{"compound": "Pd₇Hf₃", "space_group": "No. 12", "method": "r2SCAN meta-GGA", "lightness in the CIE L*a*b* color space": 75, "a* value": 0.00, "CIE b*": -2, "CIELAB chroma C*": 2}
{"compound": "Al₁₂Au₇La₂", "space_group": "No. 147", "method": "r2SCAN meta-GGA", "lightness in the CIE L*a*b* color space": 82, "a* value": -1, "CIE b*": 2, "CIELAB chroma C*": 2}
{"compound": "Ir₃Ca₂As₄", "space_group": "No. 69", "method": "r2SCAN meta-GGA", "lightness in the CIE L*a*b* color space": 74, "a* value": 0.00, "CIE b*": -2, "CIELAB chroma C*": 2}
{"compound": "Ta3Ru5B2", "space_group": "P4/mbm", "method": "r2SCAN meta-GGA", "lightness in the CIE L*a*b* color space": 79, "a* value": 0.00, "CIE b*": -1, "CIELAB chroma C*": 1}
{"compound": "Al₄InAu₃Y₂", "space_group": "No. 115", "method": "r2SCAN meta-GGA", "lightness in the CIE L*a*b* color space": 75, "a* value": -3, "CIE b*": 0.00, "CIELAB chroma C*": 3}
{"compound": "Al₄Nb₂Ca", "space_group": "No. 139", "method": "r2SCAN meta-GGA", "lightness in the CIE L*a*b* color space": 76, "a* value": 2, "CIE b*": 4, "CIELAB chroma C*": 4}
{"compound": "Co₇Y₄Si₆", "space_group": "No. 229", "method": "r2SCAN meta-GGA", "lightness in the CIE L*a*b* color space": 79, "a* value": -1, "CIE b*": 10, "CIELAB chroma C*": 10}
{"compound": "Ga₂ZnMg₆", "space_group": "No. 12", "method": "r2SCAN meta-GGA", "lightness in the CIE L*a*b* color space": 94, "a* value": 0.00, "CIE b*": 0.00, "CIELAB chroma C*": 0.00}